At the HSE06 hybrid DFT level, the (100) surface of CaCu2GeS4 (I-42m) (8.7 Å film) shows a surface energy of 0.7 J/m2. At the HISS level, the (100) facet of Ag4SrGe2 (Cmmm) (slab thickness = 8.8 Å) (remark: doubtful: it includes the strain energy of another functional's geometry) shows a surface energy of 0.9 J/m2. According to GGA-PBEsol, the (110) facet of CuHf3 (P4/mmm) (slab thickness = 4.4 Å) has a surface energy of 1.8 J/m2. At the PET-OMAD-S (machine-learned potential) level, the (101) surface of Mg3PtAu2 (P4/mmm) (6.0 Å film) shows a surface energy of 1.2 J/m2. According to r2SCAN+rVV10, the (101) facet of Zn5Zr4Ca (P4/mmm) (slab thickness = 9.9 Å) has a surface energy of 1.9 J/m2. At the HSEsol level, the (100) facet of NiTiSrAs2 (I-4m2) (slab thickness = 3.9 Å) (remark: doubtful: it includes the strain energy of another functional's geometry) shows a surface energy of 1.1 J/m2. At the r2SCAN meta-GGA level, the (11-20) surface of Cd3Hg2S2Te3 (R3m) (8.8 Å film) shows a surface energy of 0.2 J/m2. At the MACE-MPA-0 (machine-learned potential) level, the (001) surface of beta-PbO2 (P42/mnm) (6.8 Å film) shows a surface energy of 1.1 J/m2. At the WC level, the (001) surface of BaSr (I41/amd) (9.6 Å film) shows a surface energy of 0.7 J/m2. According to GGA-PBEsol, the (110) facet of IrZrScMg (F-43m) (slab thickness = 9.4 Å) has a surface energy of 1.3 J/m2. According to HISS, the (010) facet of PtCa2P (Amm2) (slab thickness = 8.6 Å) (remark: doubtful: it includes the strain energy of another functional's geometry) has a surface energy of 0.8 J/m2. At the r2SCAN meta-GGA level, the (110) surface of Fe3Al5 (P4/mmm) (6.2 Å film) (remark: doubtful) shows a surface energy of 1.7 J/m2. According to r2SCAN meta-GGA, the (010) facet of monoclinic scandium oxyfluoride (slab thickness = 5.1 Å) has a surface energy of 2.2 J/m2. According to PET-OMAD-S (machine-learned potential), the (101) facet of SnCs2Br4I2 (I4/mmm) (slab thickness = 12.8 Å) has a surface energy of 0.0 J/m2. At the DFT-LDA level, the (110) facet of B2 ZnSc (slab thickness = 11.7 Å) (remark: doubtful: it includes the strain energy of another functional's geometry) shows a surface energy of 1.7 J/m2. At the GGA-PBEsol level, the (11-20) facet of AlW2 (P-3m1) (slab thickness = 11.1 Å) shows a surface energy of 2.7 J/m2. According to r2SCAN meta-GGA, the (100) facet of IrCr (Pmma) (slab thickness = 8.3 Å) has a surface energy of 2.6 J/m2. At the HSE06 hybrid DFT level, the (11-20) surface of FrRuF6 (R-3m) (8.1 Å film) shows a surface energy of 0.1 J/m2. At the PET-OMAD-S (machine-learned potential) level, the (11-20) facet of AlGa4N2As3 (R3m) (slab thickness = 3.7 Å) shows a surface energy of 0.2 J/m2. At the GGA-PBEsol level, the (110) facet of V2Ga2O7 (C2/m) (slab thickness = 4.9 Å) shows a surface energy of 0.9 J/m2. According to GGA-PBEsol, the (110) facet of CoCrV4 (P4/mmm) (slab thickness = 6.1 Å) has a surface energy of 3.0 J/m2. At the r2SCAN meta-GGA level, the (110) facet of GaAgCs2Cl6 (Fm-3m) (slab thickness = 14.3 Å) shows a surface energy of 0.2 J/m2. According to GGA-PBEsol, the (110) surface of MgAuBiTe3 (P21/m) (7.8 Å film) has a surface energy of 0.2 J/m2. According to mBEEF, the (001) facet of MgB2C2 (Pnnm) (slab thickness = 8.3 Å) (remark: doubtful: it includes the strain energy of another functional's geometry) has a surface energy of 2.5 J/m2.